We ran transition-state theory on optB88-vdW//r²SCAN+rVV10 on bis(acetylacetonato)dicarbonylruthenium adsorbed on a full inhibitor layer of aniline (bound by aniline → C6H6N* + ½ H2; 1.9 per nm²) on clean Ru(0001) surface (supercell area 1.57 nm², p_gas = 10 Pa) (remark: not checked against measurements; with estimated vibrations) and found that its log10 θ_mol,eq (fractional, non-reactive) at 250 °C is 0.0.
We ran r²SCAN+rVV10 on the removal of one surface atom as InBr3(g) on HBr/a-InGaZnO₄ (coverage 12.0 nm⁻², clean starting surface) (1.16 nm² surface cell) (remark: not checked against measurements; a rebuilt layer, which a real surface needn't reach; an upper bound; one patch of a glass that a learned potential made) and found that its energy required for removal at the least strongly held site found, any ligands being taken from the surface is 2.42 eV.